Calculations on the Si-La pair (SiHf–LaZr) in ordered Hf<sub>0.5</sub>Zr<sub>0.5</sub>O<sub>2</sub> (space group Pc) (alloy in an ordered configuration) with HSE06 hybrid DFT (remark: the host may rearrange around La_Zr–Si_Hf(+2); the host may rearrange around La_Zr(+1)) yield a binding energy (positive if they attract) (La_Zr(+1) + Si_Hf(+1) → La_Zr–Si_Hf(+2)) of 0.78 eV.
Calculations on the vacancy-Zr pair (VO–ZrSi) in alpha-quartz SiO<sub>2</sub> with HSE06 hybrid DFT yield a binding energy (positive if they attract) (Fermi level at mid-gap) of 0.06 eV, a binding energy (positive if they attract) (Fermi level at the conduction band's bottom) of 0.76 eV and a binding energy (positive if they attract) (between neutral defects) of 0.06 eV.